r2SCAN+D3(BJ) predicts that a two-dimensional (2D) nanosheet of PtSe5Ta (Cmcm, no. 63) (2 monolayers) has an electronic DOS in a window of about ±0.2 eV centered on the Fermi energy of 0.213 states/eV per atom. r²SCAN predicts that Ni5Pd2Pt2 (C2/m, no. 12) has an electronic DOS in a window of about ±0.2 eV centered on the Fermi energy of 1.100 states/eV per atom, a near-EF spin polarization of -73.25 % and a maximum atom-resolved spin moment of 0.964 μB. r²SCAN predicts that a film with its surfaces parallel to the (10-10) planes of Pt3Sr2Zn6 (about 13 Å thick, orientation given in the ordered crystal's axes, with silver in place of the outermost platinum) has an electronic DOS in a window of about ±0.2 eV centered on the Fermi energy of 0.394 states/eV per atom. WC gives GeIn2(110) (Fm-3m, no. 225) (t_film = 4.8 Å) (remark: doubtful) an electronic DOS in a window of about ±0.2 eV centered on the Fermi energy of 0.758 states/eV per atom. r2SCAN+SOC predicts that the (010) surface of LaIrZn (Pnma) (8.3 Å film) has an electronic DOS in a window of about ±0.2 eV centered on the Fermi energy of 0.408 states/eV per atom. HSE gives CuRu4Ti5(110) (P4/m, no. 83) (t_film = 14.4 Å) an electronic DOS in a window of about ±0.2 eV centered on the Fermi energy of 0.459 states/eV per atom. GGA-PBEsol gives CNb2S MAX phase(11-20) (t_film = 8.2 Å) an electronic DOS in a window of about ±0.2 eV centered on the Fermi energy of 0.537 states/eV per atom. mBEEF predicts that BiNY2(100) (P4/nmm, no. 129) (t_film = 11.3 Å) has an electronic DOS in a window of about ±0.2 eV centered on the Fermi energy of 0.103 states/eV per atom. HSE predicts that VWMoRu (F-43m) has an electronic DOS in a window of about ±0.2 eV centered on the Fermi energy of 0.799 states/eV per atom and an average band velocity magnitude at EF of 3.877 10⁵ m/s. r²SCAN predicts that tungsten dioxide(111) (Fm-3m, no. 225) (t_film = 14.1 Å) has an electronic DOS in a window of about ±0.2 eV centered on the Fermi energy of 1.340 states/eV per atom. LDA predicts that Cd2HgO3(10-10) (R-3m, no. 166) (t_film = 3.9 Å) has an electronic DOS in a window of about ±0.2 eV centered on the Fermi energy of 0.381 states/eV per atom. HSE gives MgN2V(11-20) (R-3m, no. 166) (t_film = 7.2 Å) an electronic DOS in a window of about ±0.2 eV centered on the Fermi energy of 0.072 states/eV per atom, a near-EF spin polarization of 46.14 % and a maximum atom-resolved spin moment of 1.064 μB.